DFT results

Calculations on the O-Ga pair (Oᵢ–Ga_Al) in α-Al₂O₃ (space group R3̄c, no. 167) (charge -1, spin 1/2, about C1 symmetry, nucleus: Al with 6 O at 1.83 to 2.05 Å, 1.85 Å from the atom with the most spin) with PBEsol on HSE06 geometries (remark: this charge is never the stable one) yield a ²⁷Al quadrupolar coupling constant of -7.45 MHz and a Voronoi spin population of the atom of -0.003 electrons.
Calculations on Sc on Al's site next to Si on Al's site in wurtzite AlN (space group P63mc) (charge 0, spin 1/2, about C1 symmetry, nucleus: Al with 4 N at 1.87 to 1.94 Å, 2.97 Å from the atom with the most spin) with DD-PBE0 on HSE06 geometries yield a ²⁷Al quadrupolar coupling constant of -3.47 MHz and a Voronoi spin population of the atom of 0.100 electrons.